According to r2SCAN meta-GGA, a (112̄6)-oriented surface of Ba₂AlNbO₆ (barium aluminum niobate) [R3̄m] has a specific surface energy of 1.13 J/m^2.